Q: What does r²SCAN+rVV10 give for the reaction O-H* + Ru(tmm)(CO)3 → O-Ru(CO)3(tmm·H)* (Ru(tmm)(CO)3 = tricarbonyl(trimethylenemethane)ruthenium) at a full inhibitor layer of methanesulfonic acid (bound by MeSO3H + OH* → CH3SO3* + H2O; 0.7 per nm²) on methylated a-SiO₂ slab modeling SiOCH, bearing 2.8 Si-CH₃ groups and 1.4 OH groups per nm² (1.45 nm² of surface per supercell) (remark: one patch of a glass that a learned potential made; the slab may have a lower form)?
A: The Bader charge of the reacting O atom at the transition state is -1.45 e, the Bader charge of the reacting H atom at the transition state is 0.51 e, the Bader charge of the reacting Ru atom at the transition state is 0.99 e and the Bader charge of the reacting C atom at the transition state is -0.17 e.